Calculated properties

LAK on r2SCAN geometries gives an O atom (bonded to 3 Ga; 3.82 Å from the defect) at interstitial H (charge +1; as a hydroxyl; nearest metals Ga at 2.3 Å, Ga at 2.6 Å, In at 2.6 Å, In at 3.0 Å and Ga at 3.0 Å) in amorphous In-Ga-Zn-O (In:Ga:Zn = 2:3:1) (remark: such values missed their lab check; a learned potential made the glass) a quadrupole coupling C_Q of ¹⁷O of 4.65 MHz.

RPBE//r2SCAN+rVV10 gives the etch step (*Ge)2(*GeH)Ge(OH) + HF(g) + H2O(g) → (*Ge)2GeF(OH) + *GeH2 + H2O(g) (HF breaking the Ge-Ge dimer bond, with H2O as the proton's relay) on Ge(100)-(2×1) fully covered by OH–Ge–Ge–H dimers, all oriented the same way within the row (Ge site (starting bonds O 1.80, Ge 2.44, Ge 2.45, Ge 2.51 Å) whose 2.51 Å bond is broken, cell area 1.28 nm²) (remark: not checked against measurements) a co-adsorption energy of both molecules before reaction (negative if bound) of -0.78 eV, a reaction energy (from the separated reactants to the separated products) of -0.09 eV, a reaction energy (from the separated reactants to the adsorbed products, before desorption) of -0.30 eV and a desorption energy of the gaseous product of 0.21 eV.

HSE06 ΔSCF on r2SCAN+rVV10 geometries predicts that a Cl atom (no bond to the surface; accepting 5 H bonds from N) of reacted HCl (split into Cl (with no bond to the surface) and H (on N)) on GaN(10-10) with coadsorbed NH₂ and H, one on each first-layer Ga and N atom, respectively (areal coverage of 1.01 per square nanometer) (remark: its lab check passed, but had no case like this; other products may be lower) has a core-level Cl 2p3/2 binding energy (from the vacuum level of the adsorbate-free surface, calibrated to one measured line) of 201.34 eV.

RPBE ΔSCF on r2SCAN+rVV10 geometries gives a Ru atom (in O3Ru; bonded to 3 O, and to Ir of the surface) of the adsorbed product of the step RuO4 → RuO3* + O* on pristine Ir(111) (areal coverage of 0.98 per square nanometer) (remark: its lab check passed, but had no case like this; its calibration, in a metal, may not carry over; the product may have lower forms; less sure for a transition metal in a compound) a core-level Ru 3d5/2 binding energy (from the Fermi level, calibrated to one measured line) of 281.78 eV.

hybrid DFT (HSE06) predicts that a vacancy on the C site near the interface of SiO₂ on the polar faces of 4H-polytype SiC, model 3 (depth 5.8 Å in 4H-SiC from interface 2, C-face (000-1) 4H-SiC/SiO₂, 4-fold Si-coordinated site) (remark: one site in one model; this method missed its lab check) has a transition level above valence band of amorphous SiO2 (+1/0) of 4.29 eV, a transition level below conduction band of amorphous SiO2 (+1/0) of 3.18 eV, a transition level above valence band of 4H-SiC (0/-2) of 2.79 eV, a transition level below conduction band of 4H-SiC (0/-2) of 0.35 eV, a transition level above valence band of amorphous SiO2 (0/-2) of 5.51 eV and a transition level below conduction band of amorphous SiO2 (0/-2) of 1.96 eV.

rev-vdW-DF2 predicts that the band of the Hf-O stretch of O bonded to Hf and Mo (mixed with the Mo-Cl stretch of Cl bonded to Mo; one mode per cell) at the reacting site after the step MoCl5 → MoCl4* + Cl* on pristine m-HfO₂(-111) surface (1.3 nm² supercell) (remark: such values missed their lab check in r2SCAN+rVV10; the product may have lower forms) has a harmonic wavenumber of 394 cm-1.

DD-r2SCAN predicts that the zinc-silicon pair (ZnAl–SiAl) in alpha-Al₂O₃ [R-3c] (energetically preferred configuration in each charge state) (remark: the pair may not be bound; not checked against measurements) has a relaxation volume (charge -2, Fermi level at the valence band top) of 14.7 Å³, a relaxation volume (charge -2, Fermi level at the conduction band bottom) of -1.4 Å³, a slope of the formation energy with tensile biaxial strain in the (001) plane (charge -2, Fermi level at the valence band top) of -639 meV/%, a slope of the formation energy with tensile strain under uniaxial stress along [100] (charge -2, Fermi level at the valence band top, minimum over orientations) of -249 meV/% and a slope of the formation energy with tensile strain under uniaxial stress along [100] (charge -2, Fermi level at the valence band top, maximum over orientations) of -209 meV/%.

PBEsol + defect scattering theory gives the rearranged defect that replaces one Al with C in LiAl [Fd-3m] (remark: not checked against measurements; may depend on the cell's size) a residual resistivity in the dilute limit of 172 μΩ cm per at.%.

binary-encounter-Bethe (BEB) theory on G0W0 levels//ωB97X-D3(BJ) predicts that gaseous XeF2 (name: xenon difluoride) (remark: not checked against measurements) has a total electron-impact ionization cross section at 200 eV of 5.87 Å², a total electron-impact ionization cross section at 500 eV of 3.69 Å² and a total electron-impact ionization cross section at 1000 eV of 2.30 Å².

optB86b-vdW predicts that monolayer ZrSSe on monolayer SnSe₂, Se-Zr-S from the bottom, in AbC AbC stacking (site order bottom to top, uppercase = anion, coherently strained layers) (remark: not checked against measurements) has an electrostatic potential step (vacuum above minus below) of 60.4 mV, an interlayer shear mode of rigid layers of 17.5 cm-1 and an interlayer breathing mode of rigid layers of 31.8 cm-1.

DFT (r2SCAN) predicts that tellurium incorporated on the antimony sublattice (TeSb) in zinc-blende GaSb [F-43m] (in the q = +1 charge state) has a Bader charge of Ga (mean over 4 atoms 2.8 Å from the defect's centre) of 0.37 e, a Bader charge of Sb (mean over 9 atoms 4.3 Å from the defect's centre) of -0.31 e and a Bader charge of Sb (mean over 2 atoms 4.4 Å from the defect's centre) of -0.31 e.

hybrid DFT (HSE06) gives interstitial magnesium (Mgᵢ) in luzonite-type Ga₀.₇₅Al₀.₂₅As (ordered phase of the alloy) a distance from the Mg atom to its nearest neighbour, As (charge +2) of 2.53 Å.

DFT (r2SCAN) predicts that the germanium-aluminum pair (GeY–AlY) in C-type Y₂O₃ (charge -1, C1 symmetry, atom: the defect's Al, with 4 O as neighbours) has an on-site force constant (stiffest axis, with all other atoms held) of 22.4 eV/Å², an on-site force constant (middle axis, with all other atoms held) of 18.8 eV/Å² and an on-site force constant (softest axis, with all other atoms held) of 16.6 eV/Å².

LAK with a full core hole on r2SCAN geometries gives the O atom (of those within 4 Å) whose 1s level changes most at an O vacancy (charge +2) in amorphous Ga-Zn oxide (Ga:Zn = 1:2) (remark: such values missed their lab check; a learned potential made the glass; most sites include a lasting rearrangement of the glass) a shift of the centroid of the O K-edge absorption (relative to the same atom without the defect, mean over 31 sites) of -0.08 eV, a shift of the centroid of the O K-edge absorption (relative to the same atom without the defect, lowest of 31 sites) of -0.76 eV, a shift of the centroid of the O K-edge absorption (relative to the same atom without the defect, highest of 31 sites) of 0.50 eV, a scatter (1σ) of the shift of the centroid of the O K-edge absorption (over 31 sites) of 0.25 eV, a shift of the centroid of the O K-edge absorption (relative to the same atom without the defect, mean over the 5 sites where it's bonded to 2 Ga and 1 Zn) of -0.09 eV and a shift of the centroid of the O K-edge absorption (relative to the same atom without the defect, mean over the 4 sites where it's bonded to 2 Ga and 2 Zn) of -0.09 eV.

a mean-field microkinetic model on r2SCAN+rVV10//rev-vdW-DF2 (worse than guessing on published processes) predicts that ruthenium thermal ALD on the Ru(10-15) surface by alternating Ru(Me-amd)2(CO)₂ and Si₂H₆ pulses (doses: 10 Pa for 2 s then 100 Pa for 10 s, with 5 s purges, Me-amd: N,N'-dimethylacetamidinate) (remark: this model missed its lab check; every site acts as a step edge in the model; the precursor already loosens a ligand as it lands; the model has no sink for the precursor's carbon, so any that stays limits growth; saturation is unsure, as dense layers rebuild the surface; no growth of Ru, with solid Si3N4 favoured; that may be false, as this functional puts deposition too far uphill) has a net Ru growth per cycle (100 °C) of 0.0082 atoms/nm².

r2SCAN on r2SCAN+rVV10 geometries gives the reaction Si-O + NH3 → Si-NH2 + H-O of one molecule with one Si-O bond in densified amorphous SiO2 (at one 1.63 Å bond picked for a low product, with the attacked Si bonded to 4 O, and the leaving O to 2 Si at an angle of 138° to the bond) (remark: not checked against measurements; the glass is a bond-switching model; other bonds change too) an energy of the molecule beside the bond before it reacts (relative to the free gas and the empty glass) of 0.55 eV.

r2SCAN on HSE06 geometries gives cobalt incorporated on the lanthanum sublattice (CoLa) in hexagonal La₂O₃ (charge -2, spin 1, about C1 symmetry, nucleus: Co with 3 O at 1.91 to 2.29 Å and 2 La at 3.08 to 3.10 Å, part of the defect and with the most spin) (remark: transition-metal guests' couplings missed their lab check; the orbital term is left out, and may be large; in a test radical the isotropic part was over 25% off the all-electron value) an isotropic ⁵⁹Co hyperfine coupling a of -82.1 MHz and an axial ⁵⁹Co hyperfine coupling b (A∥ = a + 2b) of -24.1 MHz.

PBEsol on HSE06 geometries gives the titanium-lithium pair (TiAl–LiAl) in wurtzite AlN (charge +1, spin 1, about C1 symmetry, nucleus: Al with 4 N at 1.87 to 1.89 Å, 4.61 Å from the atom with the most spin) (remark: the ground state is unsure; the isotropic part lacks core polarization) an isotropic ²⁷Al hyperfine coupling a of -9.74 MHz and an axial ²⁷Al hyperfine coupling b (A∥ = a + 2b) of 0.52 MHz.

r2SCAN on HSE06 geometries gives the lanthanum-aluminum pair (LaHf–AlSi) in zircon-type HfSiO₄ (charge -1, spin 1/2, about C1 symmetry, nucleus: Hf with 8 O at 2.05 to 2.30 Å, 2.05 Å from the atom with the most spin) (remark: the isotropic part lacks core polarization) an isotropic ¹⁷⁷Hf hyperfine coupling a of -17.7 MHz and an axial ¹⁷⁷Hf hyperfine coupling b (A∥ = a + 2b) of 0.28 MHz.

DFT (PBEsol) gives the 8-formula-unit SrTiO₃ perovskite supercell with 2 Ca substituted for Sr and 2 Zr for Ti (single quasirandom supercell with P1 symmetry at zero stress, pseudocubic axes a, b, c from shortest to longest) (remark: not checked against measurements; the perovskite cell's tilts and polarity may come from its cation order) a largest deviation of a cell angle from 90° of 0.1 degrees.

r2SCAN with HSE06 band edges gives interstitial cobalt (Coᵢ) in ordered Hf₀.₅Zr₀.₅O₂ [P2₁] (ordered alloy, under the most favorable growth conditions for the defect, Δμ_Co = 0 eV relative to the elemental phase) (remark: a lower state may be missing; not checked against measurements) a formation energy with Fermi level at valence band top (charge +3) of -4.59 eV, a formation energy with Fermi level at valence band top (charge +2) of -2.70 eV, a formation energy with Fermi level at valence band top (charge +1) of -0.05 eV, a formation energy with Fermi level at valence band top (charge 0) of 3.87 eV, a formation energy with Fermi level at valence band top (charge -1) of 8.52 eV and a formation energy with Fermi level at valence band top (charge -2) of 13.56 eV.

DFT (LDA) gives cation-deficient rocksalt ZnO with 4.17% Zr and 4.17% compensating vacancies on the cation sublattice (unstressed, disorder represented by a single Zn₄₄Zr₂O₄₈ quasirandom cell) (remark: the same calculation in HSE06 missed its lab check) a computed band gap (counting any defect levels) of 1.22 eV.

hybrid DFT (HSE06) gives In_Hf near the a-HfO₂/a-InGaZn₄O₇ interface (0.6 Å from interface 2 in a-HfO₂, coordinated by 7 O) (remark: one site in one model; a metastable level; not converged with the cell's size; this method missed its lab check) a transition level above valence band of amorphous InGaZn4O7 (0/-1) of 0.99 eV, a transition level below conduction band of amorphous InGaZn4O7 (0/-1) of 1.48 eV, a transition level above valence band of amorphous HfO2 (0/-1) of 0.99 eV and a transition level below conduction band of amorphous HfO2 (0/-1) of 4.56 eV.

RPBE on rescaled r2SCAN geometries predicts that OsSi [Pm-3m] (remark: not checked against measurements) has a bulk ballistic conductance per area at 300 K (along [111]) of 0.495 ×10¹⁵ S/m².

PBEsol ΔSCF on r2SCAN+rVV10 geometries gives a C atom (in C4H12NSi; bonded to 3 H and N; 2.3 Å above the adsorbate-free surface's top heavy atom) of reacted SiMe2(NMe2)2 (split into C4H12NSi (on Ga and O) and C2H6N (on Ga)) on bare (010)-oriented β-Ga₂O₃ surface (areal coverage of 0.73 per square nanometer) (remark: not checked against measurements; the surface is metastable, as it has a lower form; other products may be lower) a core-level C 1s binding-energy shift (relative to C bonded to 3 H and N in gaseous SiMe2(NMe2)2) of 0.25 eV.

PBE0-D3(BJ)/SMD//B3LYP-D4 with no outer waters gives the aqueous conversion of [Ga(C2H3O2)3(H2O)3] (octahedral, singlet, ligand bound by 3 carboxyl O) to [Ga(C2H3O2)3(H2O)] (octahedral, singlet, ligand bound by 5 carboxyl O) (balanced by liquid water; ligand, in any protonation state: acetate) (remark: not checked against measurements) a standard Gibbs energy change at 25 °C of 3.5 kJ/mol.

RPBE//rev-vdW-DF2 predicts that the reaction AlH2(iPr-amd)* → AlH(iPr-amd)* + H* on Al/Cu-terminated θ-CuAl2(101) (iPr-amd: N,N'-diisopropylacetamidinate) has an energy of the transition state relative to the gas-phase reactant of 0.49 eV.

r2SCAN+rVV10 predicts that a single GaSe-type AlSe layer on a single ZrS₂ layer in antiparallel orientation and AbC BaaB registry (site order bottom to top, uppercase = anion, coherently strained layers) (remark: not checked against measurements) has an energy relative to AbC AccA stacking of 11.96 meV per unit cell, an interlayer spacing between the facing atomic planes of 3.257 Å, an electrostatic potential step (vacuum above minus below) of 35.8 mV, an interlayer shear mode of rigid layers of 13.1 cm-1, an interlayer breathing mode of rigid layers of 32.1 cm-1 and an electron transfer from the lower layer to the upper of -1.11 ×10¹² cm⁻².

RPBE on r2SCAN geometries gives gallium incorporated on the molybdenum sublattice (GaMo) in Mo₃Al [Pm-3n] (chemical potentials bounded by the elemental phases or spontaneous vacancy formation, competing compounds not considered) (remark: not checked against measurements) a solution energy (Mo-rich, Ga from bulk Ga) of 1.29 eV and a solution energy (Al-rich, Ga from bulk Ga) of 0.98 eV.

harmonic transition-state theory on RPBE//rev-vdW-DF2 gives the reaction SiH3CH3* → SiH2CH3* + H* on Si-terminated NbSi2(10-12) precovered with 9.1 Cl per nm² (1.53 nm² cell) (remark: the layer has a lower arrangement that the search missed; the surface itself rearranges; the layer rearranges into a higher form than its reference, and a lower one may exist; the search may have missed a lower arrangement of the layer; may include a further rebuilding of the surface; the barrier may be far too high, as the top wasn't joined to the reactant; getting through the layer probably has a higher barrier; no saddle, as the path falls straight to the products) a log10 of the reaction probability per collision from the gas (300 °C, if the layer doesn't block it) of -13.6.

RPBE//rev-vdW-DF2 predicts that the reaction AlH2(iPr-amd)* → AlH(iPr-amd)* + H* on Al/Cu-terminated η2-CuAl(001) (axes b < c < a) (iPr-amd: N,N'-diisopropylacetamidinate) (remark: this method puts whole depositions too far uphill) has a reaction energy (each species adsorbed separately) of 0.32 eV.

LAK on r2SCAN geometries gives an In atom (bonded to 6 O; 3.72 Å from the defect) at interstitial H (charge -1; as a hydroxyl; nearest metals In at 2.5 Å, In at 2.7 Å, In at 2.8 Å, Ga at 2.8 Å and Ga at 2.9 Å) in amorphous In-Ga-Zn-O (In:Ga:Zn = 10:1:1) (remark: such values missed their lab check, which had only other elements; a learned potential made the glass; it may ionize in a larger cell; metals trap two of the electrons, and in HSE06 such forms are almost never as stable as charge +1) a quadrupole coupling C_Q of ¹¹⁵In of 139 MHz.